With rev-vdW-DF2, we obtain for the band of the antisymmetric Si-Cl stretch of Cl bonded to Si (2 modes per cell) at the reacting site after the step O-H* + Si(nPr)Cl3 → O-SiCl3* + C3H8 on (101)-oriented alpha-cristobalite SiO2 with 4.9 Q3 Si-OH surface sites per nm² (cell area 1.6 nm²) (remark: such values missed their lab check in r2SCAN+rVV10; the product may have lower forms) an intensity-weighted average harmonic wavenumber of 590 cm⁻¹. With r2SCAN+rVV10, we obtain for the band of the bend of SiH bonded to three Si (2 modes per cell) at the reacting site before the step Si-H* + HfCl4 → Si-HfCl3* + HCl on H/Si(100)-(2×1) at 1 ML coverage (one H on each dimerized Si) (cell area 1.2 nm²) an intensity-weighted average harmonic wavenumber of 619 cm⁻¹ and a harmonic wavenumber after deuteration (H → D) of 458 cm⁻¹. With rev-vdW-DF2, we obtain for the band of the antisymmetric N-H stretch of NH2 bonded to Si (the higher in wavenumber of 2 such; one mode per cell) on amorphous Si3N4 surface terminated with 4.3 NH2 and 4.3 NH groups per nm² (cell area 1.2 nm²) (remark: such values missed their lab check in r2SCAN+rVV10; one small patch, and a learned potential made the glass) a wave number (harmonic) of 3500 cm⁻¹.